amorphous SiO2/HfO2 with a mixed-oxide dipole layer (75% Ce, 25% Lu)
functional: DFT (r2SCAN)
remark: a learned potential made the glass
gate threshold voltage shift: -0.427 V
increase in total thickness (Δd): 2.87 Å
relative energy per cation (crystalline oxide = 0): 0.456 eV

amorphous SiO2/HfO2 with a mixed-oxide dipole layer (75% Nd, 25% Mo)
functional: DFT (r2SCAN)
remark: a learned potential made the glass
gate threshold voltage shift: -0.444 V
increase in total thickness (Δd): 3.15 Å
relative energy per cation (crystalline oxide = 0): -0.386 eV

amorphous SiO2/HfO2 with a mixed-oxide dipole layer (75% Nb, 25% Zr)
functional: DFT (r2SCAN)
remark: a learned potential made the glass
gate threshold voltage shift: -0.156 V
increase in total thickness (Δd): 3.19 Å
relative energy per cation (crystalline oxide = 0): 0.098 eV

amorphous SiO2/HfO2 with a mixed-oxide dipole layer (75% Al, 25% Dy)
functional: DFT (r2SCAN)
remark: a learned potential made the glass
gate threshold voltage shift: -0.002 V
increase in total thickness (Δd): 2.11 Å
relative energy per cation (crystalline oxide = 0): 0.316 eV